Within r²SCAN, a Si-on-C substitution (next to 1 H) in ZnC4H2O4 (C2/c, #15) (1 out of 16) is found to have a calculated largest eigenvalue gap in the neighborhood of the Fermi level of 2.282 eV and a calculated ε(lowest unoccupied) − ε(highest occupied) of 2.282 eV.

A Sn-on-Ti substitution (site 3 of 4) in C1 Hf3 N6 Ti4 (R3m, #160) (dopant: Sn, 25%) was studied in LDA, where its DOS within ~0.4 eV of EF equals 0.304 states/eV per atom.

Au5In (P2/m) was studied in LDA (remark: doubtful: it includes the strain energy of another functional's geometry), where its E_form equals -0.07 eV/atom.

A Ge-on-Sb substitution in Fr1 Mn1 Sb1 (P4/nmm, #129) (1 out of 8) was studied in HISS, where its calculated largest eigenvalue gap in the neighborhood of the Fermi level equals 0.470 eV, its calculated ε(lowest unoccupied) − ε(highest occupied) equals 0.423 eV, its net μ_spin per cell equals 1 Bohr magnetons and its maximum atom-resolved spin moment equals 4.696 Bohr magnetons.

Cl1 Ge1 I3 Rb2 (Immm, #71) was studied in PBEsol, where its V/N equals 39.2 A^3/atom.

Pt3NiO8 (R-3m) was studied in rVV10 (remark: without LO-TO splitting), where its ω_max(Γ) equals 582 cm⁻¹.

Within HISS, dolomite-type CaB2SnO6 is found to have a calculated energy gap of 7.21 eV.

Ag1 Al4 Ga3 Sr2 (P-4m2, #115) was studied in r²SCAN, where its a-axis lattice constant equals 4.364 Å and its lattice constant c equals 11.13 Å.

A Ge-on-Al substitution in purple plague (gold dialuminide) (1 out of 16) was studied in PBEsol, where its DOS within ~0.4 eV of EF equals 0.282 states/eV per atom.

Within r²SCAN, Ba1 Pb3 (R-3m, #166) is found to have a DOS within ~0.4 eV of EF of 0.470 states/eV per atom.

The neutral N vacancy (site 1 of 5) in C1 Hf5 N5 Ti1 (Pm, #6) (periodic cell with 24 atoms) was studied in r²SCAN, where its mean radial displacement of the defect's first coordination shell (positive outward) equals 0.021 Å and its largest displacement of a host atom equals 0.046 Å.

Sc3InS6 (R3) was studied in MACE-MPA-0 (machine-learned potential), where its Voigt–Reuss–Hill shear modulus equals 29.91 GPa, its E_Hill equals 79.35 GPa, its elastic stiffness coefficient c11 equals 114.5 GPa, its elastic stiffness coefficient c12 equals 60.84 GPa, its elastic stiffness coefficient c13 equals 53.92 GPa and its elastic stiffness coefficient c33 equals 120.2 GPa.

Within LDA, Sr4SnPbS6 (C2) is found to have an E_form of -1.73 eV/atom.

A Ta-on-Nb substitution in Al1 Nb1 O5 Sr1 (C2/c, #15) (1 out of 4) was studied in MACE-MPA-0 (machine-learned potential), where its energy of substitution equals -1.26 eV.

The (100) surface of Mn5ZnGa2 (I4/mmm) (9.4 Å film) was studied in HSE12, where its calculated energy gap equals 0.00 eV.

Within r²SCAN, a Zn-on-Ni substitution in Hf3 Ni1 Si3 (C2/m, #12) (1 out of 6) is found to have an energy of substitution of 1.46 eV.